S-decorated O vacancy near the interface of amorphous SiO₂ on amorphous InGaZnO₄ (z = 1.3 Å into amorphous InGaZnO₄, with z = 0 at interface 1) was studied in HISS (remark: one site in one model; a lower structure may be missing; the passivant doesn't stay bonded at the defect; includes a wider rearrangement of the stack; an unsure charge correction; its depth differs with its charge; not checked against measurements), where its energy gain on capture of a free S atom (positive if bound), Fermi level at the a-InGaZnO₄ valence band maximum equals 12.81 eV and its binding energy of S relative to a free S atom (positive if bound), Fermi level at midgap of amorphous InGaZnO₄ equals 5.70 eV. S-decorated O vacancy near the interface of amorphous HfO₂ on amorphous InGaZn₄O₇ (z = 0.2 Å into amorphous HfO₂, with z = 0 at interface 1) was studied in HISS (remark: one site in one model; the defect moves or rebonds away from this site; a lower structure may be missing; the passivant doesn't stay bonded at the defect; includes a wider rearrangement of the stack; an unsure charge correction; its depth differs with its charge; not checked against measurements), where its energy gain on capture of a free S atom (positive if bound), Fermi level at the a-InGaZn₄O₇ valence band maximum equals 12.19 eV and its binding energy of S relative to a free S atom (positive if bound), Fermi level at midgap of amorphous InGaZn₄O₇ equals 5.40 eV. Within HISS, an O vacancy with added S near the interface of SiO₂ on the polar faces of 4H-SiC (0.9 Å into the amorphous SiO₂ from interface 1, the Si face (0001) of 4H-SiC against SiO₂) (remark: one site in one model; not checked against measurements) is found to have a dissociation energy for release of a free S atom, defect charge q = +1 in both initial and final states of 3.39 eV, a dissociation energy for release of a free S atom, defect charge q = 0 in both initial and final states of 3.57 eV, a S binding energy E_b (vs. free atom, positive = bound, E_F at the 4H-SiC VBM) of 2.23 eV, an energy cost of removing the bound S as a free atom with E_F at mid-gap of 4H-SiC of 3.57 eV and an E_b vs. free S atom (E_F = E_c of 4H-SiC, > 0 if bound) of 3.57 eV. Within HISS, an N vacancy with added S near the interface of Al2O3 on GaN(0001) (1.5 Å into the GaN from interface 1, the Ga face, (0001), of GaN against Al2O3) (remark: one site in one model; its depth differs with its charge; not checked against measurements) is found to have a dissociation energy for release of a free S atom, defect charge q = -1 in both initial and final states of 2.85 eV. Within HISS, S-decorated O vacancy near the interface of amorphous HfO₂ on amorphous In₂O₃ (z = 1.0 Å into amorphous HfO₂, with z = 0 at interface 1) (remark: one site in one model; a lower structure may be missing; includes a wider rearrangement of the stack; its depth differs with its charge; not checked against measurements) is found to have an energy gain on capture of a free S atom (positive if bound), Fermi level at the a-In₂O₃ valence band maximum of 9.91 eV and a binding energy of S relative to a free S atom (positive if bound), Fermi level at midgap of amorphous In₂O₃ of 3.99 eV. an As dangling bond (backed by one Al, one Ga and one In) with added S near the interface of Al₂O₃ on As-terminated In₀.₅Ga₀.₅As(001) (in the In₀.₅Ga₀.₅As layer, 0.8 Å from its lower arsenic-terminated (001) boundary with Al₂O₃ (interface 2)) was studied in HISS (remark: one site in one model; the site was built around H, so may be tight; a lower structure may be missing; the passivant also bonds to other atoms; a nearby site is lower; a lower state of another sort isn't counted; not checked against measurements), where its dissociation energy for release of a free S atom, defect charge q = -1 in both initial and final states equals 3.62 eV and its S removal energy referenced to the free atom at E_F = E_v + E_g of In₀.₅Ga₀.₅As (positive if bound) equals 3.62 eV.